Formula & Space group & Functional & Remark & Energy of mixing ΔE$_{mix}$ (reference states: NiO$_2$ and PtO$_2$, both in space group P$\bar{3}$m1) [meV per atom] \\
\hline
NiPtO4 & P2/m & DFT-r2SCAN & doubtful: it includes the strain energy of another functional's geometry & 26.86 \\